Simulation summary

tin sulfide SnS₂ [I4̄2d], neutral sulfur vacancy defect (VS), Sn-rich limit, 30-atom supercell by DFT-PBE -> ΔE_f 0.5 eV